Within r²SCAN+rVV10, CdZnHg2SeTe3 in Cm (remark: doubtful: it includes the strain energy of another functional's geometry) is found to have an excess enthalpy over a mechanical mixture of R3m CdHg3SeTe3 and R3m CdZn3SeTe3 of 2.584 meV/atom.